{"compound": "cooperite (platinum(II) sulfide)", "system": "geometry: r2SCAN", "method": "DD-r²SCANH with spin-orbit coupling", "theoretical least direct gap [eV]": 1.26, "measured": "band gap = 0.64 eV (tetragonal, B17, polycrystal, thermal gap, p-type)"}
{"compound": "calcium ferrite-type strontium indate", "system": "geometry: r2SCAN", "method": "HSE06 with spin-orbit coupling", "theoretical least direct gap [eV]": 3.52, "measured": "band gap = 3.6 eV (tunnel structure)"}